With HSE, we obtain for LiCaIrH6 (space group R3m) a calculated minimum direct band gap of 5.29 eV. With r²SCAN, we obtain for AuLiNa2 (space group Cmme) a volume per atom of 26.0 Å³ per atom. Calculations on Ge2Hf2Mo (space group P4/mbm) (no spin) with r²SCAN yield a mass per unit volume of 11.44 g/cm3, an atomisation energy per atom of 5.89 eV atom⁻¹ and a density of states at the Fermi level of 0.269 per eV per atom. With r²SCAN, we obtain for CaSn2 (space group Cmcm) a net magnetic moment μ of 0.00 μ_B/atom. Calculations on CsRbS (space group P4/nmm) with r²SCAN+rVV10 yield a pressure derivative of the average refractive index (dn/dP) of 22.32 10⁻³ per GPa, a largest stress-optical coefficient of 11.72 per TPa, a largest longitudinal-mode acousto-optic figure of merit of 13 10⁻¹⁵ s³/kg and a max. Brillouin FOM (n⁷p²/ρv) of 153.5 10⁻⁹ m² s/kg. Calculations on TaO (space group Pm-3m) with r²SCAN yield a formation energy per atom of -2.16 eV atom⁻¹. Calculations on K2Ag3BH4 (space group P-3) with r²SCAN+rVV10 yield a transparency bandwidth above the lowest plasmon energy of 0.39 eV, a width of the spectral range with hyperbolic behavior of 1.50 eV, a CIELAB chroma C*ab of 7, a lightness in CIE L*a*b* colour space of 86, a CIELAB red–green component of -1 and a yellowness (b*) of 7. With r²SCAN+rVV10, we obtain for BiCuHgS3 (space group R3m) a mass per unit volume of 6.89 g/cm3 and an atomisation energy per atom of 3.04 eV atom⁻¹. With r²SCAN, we obtain for CaGaO6SbSr (space group R3) a volume per atom of 11.9 Å³ per atom. Calculations on perovskite-type NbO3Rb (space group Amm2) with a calculation of effective masses (r²SCAN on HSE06's structure, without spin-orbit coupling) yield a ⟨mh*⟩ of 2.11 m_e, an electron effective mass for density of states calculations of 0.79 m_e, a lightest principal electron mass of 0.46 m_e, an effective electron mass mn* in the direction of largest mass of 1.27 m_e, a vertical energy gap from the conduction band edge to the next band up of 0.61 eV and a hole DOS mass of 3.70 m_e. With HSE, we obtain for Cl3Rb (space group P6_3/mmc) a calculated minimum direct band gap of 3.01 eV. With r²SCAN, we obtain for matlockite-type BaBrH a formation energy per atom of -1.67 eV atom⁻¹. With r²SCAN, for the best-conducting or the mean polarisation, we obtain for Nb2CN (space group P4/mmm) (remark: above a zero of ε1 at 3.06 eV that is too damped to count) a lowest plasmon energy ħω_p (highest-conductivity or averaged polarization) of 17.62 eV. With a learned potential, on a structure that the potential relaxed and DFT didn't, we obtain for Li2PdP (space group P63/mmc) a MLIP-relaxed volume (no DFT relaxation) of 14.08 Å³ per atom, a ΔEf with both energy and relaxation from an ML potential instead of DFT of -0.689 eV atom⁻¹ and a ΔE_MLIP vs. competing phases (MLIP-relaxed, not DFT-relaxed) of 43 meV/atom. With r²SCAN, we obtain for BaCdO6Ti2 (space group Pmc2_1) a volume per atom of 12.3 Å³ per atom. Calculations on F6InLu (space group Fm-3m) (gap: HSE06, wavelength: 300, thickness: 500) with r²SCAN with independent particles and HSE06's gap, where absorption reaches 1 per μm (remark: by direct transitions alone, 0.21 eV above the indirect gap) yield an absorption onset (α = 1 μm⁻¹) of 8.16 eV.